Task: estimate the transition-state theory on optB88-vdW//r²SCAN+rVV10 result for the reaction [C5H7O2]* + Ru(EtCp)2 → EtCp* + [C5H7O2]Ru(EtCp)* (Ru(EtCp)2 = bis(ethylcyclopentadienyl)ruthenium) at a full inhibitor layer of acetylacetone (enol) (bound by Hacac + OH* → C5H7O2* + H2O; 2.5 per nm²), less one molecule per cell, on disordered RuO2 layer on Ru(0001), with 3.8 OH per nm² (a model of ruthenium's native oxide) (1.57 nm² cell, gas at 10 Pa) (remark: not checked against measurements; from a constrained structure, not a true saddle; its electronic state is in doubt; one patch of a glass that a learned potential made; with estimated vibrations).
Answer: log10 of the rate constant from the adsorbed state in s⁻¹ at 250 °C -21.5

Q: What does transition-state theory on rev-vdW-DF2//r²SCAN+rVV10 give for the reaction CoCp(CO)2 → Co(CO)2* + C5H5* (CoCp(CO)2 = dicarbonyl(cyclopentadienyl)cobalt) at a full inhibitor layer of (dimethylamino)trimethylsilane (bound by SiMe3(NMe2) → SiC5H14N* + ½ H2; 2.0 per nm²), less one molecule per cell, on clean (0001) facet of Co (1.47 nm² supercell, gas pressure 10 Pa) (remark: not checked against measurements; from a constrained structure, not a true saddle; other bonds change too; with estimated vibrations)?
A: The log10 of the rate constant from the adsorbed state in s⁻¹ at 250 °C is 1.5.

Task: estimate the transition-state theory on optB88-vdW//r²SCAN+rVV10 result for the reaction Mo(CO)6 → Mo(CO)5* + CO* at a full inhibitor layer of benzenethiol (bound by PhSH → C6H5S* + ½ H2; 2.8 per nm²) on pristine (100) surface of TiN (1.78 nm² supercell, gas pressure 10 Pa) (remark: not checked against measurements; from a constrained structure, not a true saddle; its electronic state is in doubt; the inhibitors move aside, over an unknown barrier; with estimated vibrations).
Answer: log10 of the rate constant from the adsorbed state in s⁻¹ at 250 °C -2.1

Task: estimate the transition-state theory on optB88-vdW//r²SCAN+rVV10 result for the reaction Ru(tmm)(CO)3 → Ru(tmm)(CO)2* + CO* (Ru(tmm)(CO)3 = tricarbonyl(trimethylenemethane)ruthenium) at a full inhibitor layer of hexafluoroacetylacetone (enol) (bound by Hhfac → C5HO2F6* + ½ H2; 2.7 per nm²) on clean (111) facet of Cu (1.48 nm² supercell, gas pressure 10 Pa) (remark: not checked against measurements; a higher saddle may lie on the way; from a constrained structure, not a true saddle; the inhibitors move aside, over an unknown barrier; with estimated vibrations).
Answer: log10 of the rate constant from the adsorbed state in s⁻¹ at 250 °C -8.3 and log10 of the gross forward rate per site in s⁻¹ at 250 °C, not corrected for the reverse reaction -17.7

Task: estimate the transition-state theory on HSE06-D3(BJ)//r²SCAN+rVV10 result for the reaction O-H* + TiBr4 → O-TiBr3* + HBr at a full inhibitor layer of (dimethylamino)trimethylsilane (bound by SiMe3(NMe2) + H* → SiC3H9* + C2H7N; 2.8 per nm²) on amorphous SiO2 with 4.1 OH per nm² (1.45 nm² cell, gas at 10 Pa) (remark: not checked against measurements; one patch of a glass that a learned potential made; the slab has a lower form; with estimated vibrations).
Answer: log10 of the rate constant from the adsorbed state in s⁻¹ at 400 °C -3.6

Task: estimate the transition-state theory on rev-vdW-DF2//r²SCAN+rVV10 result for the reaction Hf(OiPr)4 → Hf(OiPr)3* + OiPr* (Hf(OiPr)4 = tetraisopropoxohafnium) at a full inhibitor layer of butanethiol (bound by BuSH → C4H9S* + ½ H2; 6.1 per nm²), less one molecule per cell, on clean (110) facet of W (1.48 nm² supercell, gas pressure 10 Pa) (remark: not checked against measurements; from a constrained structure, not a true saddle; the reference layer relaxed to a lower form; with estimated vibrations).
Answer: log10 of the rate constant from the adsorbed state in s⁻¹ at 250 °C -47.2

Task: estimate the transition-state theory on HSE06-D3(BJ)//r²SCAN+rVV10 result for the reaction O-H* + LaCp3 → O-La(C5H5)2* + CpH (LaCp3 = tris(cyclopentadienyl)lanthanum) at a full inhibitor layer of aniline (bound by aniline + OH* → C6H6N* + H2O; 4.2 per nm²) on amorphous HfO2 with 6.7 OH per nm² (1.19 nm² cell, gas at 10 Pa) (remark: not checked against measurements; a surface atom is drawn up, over an unknown barrier; an unconfirmed saddle; one patch of a glass that a learned potential made; with estimated vibrations).
Answer: log10 of the rate constant from the adsorbed state in s⁻¹ at 250 °C -16.8

Q: What does transition-state theory on rev-vdW-DF2//r²SCAN+rVV10 give for the reaction Ge-H* + MoO2Cl2 → Ge-MoO2Cl* + HCl on Si0.5Ge0.5(100) with Si–Ge dimers each carrying OH on the Si and H on the Ge, the OH alternating sides along the row (1.22 nm² supercell, gas pressure 10 Pa) (remark: this method missed its lab check on sticking probabilities; a lower path may exist; a lower, reacted state exists; one random arrangement of the alloy; with estimated vibrations)?
A: The log10 of the rate constant from the adsorbed state in s⁻¹ at 250 °C is 3.8.

Q: What does transition-state theory on optB88-vdW//r²SCAN+rVV10 give for the reaction [C6H6N]* + Al(iBu)3 → iBu* + [C6H6N]Al(iBu)2* (Al(iBu)3 = triisobutylaluminium) at a full inhibitor layer of aniline (bound by aniline → C6H6N* + ½ H2; 1.9 per nm²) on bare Ru(0001) (1.57 nm² cell, gas at 10 Pa) (remark: not checked against measurements; a higher saddle may lie on the way; an unconfirmed saddle; with estimated vibrations)?
A: The log10 of the rate constant from the adsorbed state in s⁻¹ at 250 °C is 6.3.

Task: estimate the transition-state theory on rev-vdW-DF2//r²SCAN+rVV10 result for the reaction O-H* + WOCl4 → O-WOCl3* + HCl at a full inhibitor layer of aniline (bound by aniline + OH* → C6H6N* + H2O; 4.5 per nm²), less one molecule per cell, on non-crystalline Al2O3 with 7.2 surface OH groups per square nanometer (1.11 nm² supercell, gas pressure 10 Pa) (remark: not checked against measurements; from a constrained structure, not a true saddle; one patch of a glass that a learned potential made; the slab has a lower form; the true top may be higher; with estimated vibrations).
Answer: log10 of the rate constant from the adsorbed state in s⁻¹ at 400 °C -2.5

Q: What does transition-state theory on optB88-vdW//r²SCAN+rVV10 give for the reaction Ru(PhEt)(Et-chd) → Ru(PhEt)* + Et-chd* (with further changes of bonds; Ru(PhEt)(Et-chd) = (1-ethyl-1,4-cyclohexadiene)(ethylbenzene)ruthenium) on clean C54-TiSi2(001) (1.57 nm² supercell, gas pressure 10 Pa) (remark: r2SCAN+rVV10 missed its lab check on sticking probabilities; a higher saddle may lie on the way; crowded by its periodic images; other bonds change too; the adsorbed molecule has a nearly broken bond; the saddle may be that of another motion; the slab has a lower form)?
A: The log10 of the rate constant from the adsorbed state in s⁻¹ at 250 °C is 6.4.

Task: estimate the transition-state theory on ωB97M-V//r²SCAN+rVV10 result for the reaction F* + Hf(NEtMe)4 → NEtMe* + HfF(NEtMe)3 (Hf(NEtMe)4 = tetrakis(ethylmethylamido)hafnium) on amorphous Si3N4 with 4.3 F and 4.3 NH per nm² (1.16 nm² cell, gas at 10 Pa) (remark: r2SCAN+rVV10 missed its lab check on sticking probabilities; crowded by its periodic images; its edge-sharing tetrahedra may be unusually reactive; one patch of a glass that a learned potential made; the slab has a lower form; with estimated vibrations).
Answer: log10 of the rate constant from the adsorbed state in s⁻¹ at 250 °C 3.3

Q: What does transition-state theory on optB88-vdW//r²SCAN+rVV10 give for the reaction O-H* + Ru(dmbd)(CO)3 → O-Ru(CO)3(dmbd·H)* (Ru(dmbd)(CO)3 = tricarbonyl(2,3-dimethylbutadiene)ruthenium) on non-crystalline InGaZnO4 with 6.9 surface OH groups per square nanometer (1.16 nm² supercell, gas pressure 10 Pa) (remark: r2SCAN+rVV10 missed its lab check on sticking probabilities; a lower path may exist; one patch of a glass that a learned potential made; the slab has a lower form; with estimated vibrations)?
A: The log10 of the rate constant from the adsorbed state in s⁻¹ at 250 °C is -4.1.

Task: estimate the transition-state theory on rev-vdW-DF2//r²SCAN+rVV10 result for the reaction O-H* + MoO2Cl2 → O-MoOCl2(OH)* on OH/H2O-terminated GaN(0001), with OH on 3/4 and H2O on 1/4 of the topmost Ga atoms (1.05 nm² supercell, gas pressure 10 Pa) (remark: this method missed its lab check on sticking probabilities; includes a rearrangement of the surface; other bonds change too; the polar slab has an unscreened field; the slab has a lower form; with estimated vibrations).
Answer: log10 of the rate constant from the adsorbed state in s⁻¹ at 250 °C 6.8

Q: What does transition-state theory on optB88-vdW//r²SCAN+rVV10 give for the reaction O-H* + Ru(EtCp)(NC4H4) → O-Ru(NC4H4)* + EtCpH (Ru(EtCp)(NC4H4) = (ethylcyclopentadienyl)(pyrrolyl)ruthenium) on hydroxylated monoclinic ZrO2(-111), with 4.5 bridging OH per nm² (1.33 nm² cell, gas at 10 Pa) (remark: r2SCAN+rVV10 missed its lab check on sticking probabilities; a higher saddle may lie on the way)?
A: The log10 of the rate constant from the adsorbed state in s⁻¹ at 250 °C is -3.2.

Q: What does transition-state theory on rev-vdW-DF2//r²SCAN+rVV10 give for the reaction O-H* + MoO2Cl2 → O-MoO2Cl* + HCl at a full inhibitor layer of ethanol (bound by EtOH + OH* → C2H5O* + H2O; 3.4 per nm²), less one molecule per cell, on native oxide of molybdenum, modeled as amorphous MoO3 with 4.1 OH per nm² (1.46 nm² supercell, gas pressure 10 Pa) (remark: not checked against measurements; from a constrained structure, not a true saddle; one patch of a glass that a learned potential made; with estimated vibrations)?
A: The log10 of the rate constant from the adsorbed state in s⁻¹ at 400 °C is 7.8.

Q: What does transition-state theory on rev-vdW-DF2//r²SCAN+rVV10 give for the reaction [C2H5O]* + HfCl4 → Cl* + [C2H5O]HfCl3 at a full inhibitor layer of ethanol (bound by EtOH → C2H5O* + ½ H2; 7.8 per nm²) on clean c-TaN(100), distorted (1.54 nm² supercell, gas pressure 10 Pa) (remark: not checked against measurements; a structure isn't fully relaxed; from a constrained structure, not a true saddle; its electronic state is in doubt; the ideal slab's distortion is peculiar to this cell; with estimated vibrations)?
A: The log10 of the rate constant from the adsorbed state in s⁻¹ at 250 °C is -36.4.